Computed values

Formula	Symmetry	System	Theory	Remark	Result
CsI3	Pnma	(001) surface, 10.1 Å film	PET-OMAD-S (machine-learned potential)	-	surface energy per unit area 0.08 J/m2
rhombohedral C4Si	R-3m	neutral C vacancy (V_C) (site 4 of 4), 70 atoms per supercell	r2SCAN+rVV10	doubtful: the moment doesn't fit the electron count, so bands are partly filled on this k-mesh	total magnetization of the cell 2.444 μ_B; largest local spin magnetic moment μ_spin 0.298 μ_B